First-principles data

hybrid DFT (HSE06) gives a neutral Sr-site vacancy in Sr2Pt6BP (space group R-3m, rhombohedral) (30-atom cell) a DOS within ~0.4 eV of EF of 0.247 states/eV per atom.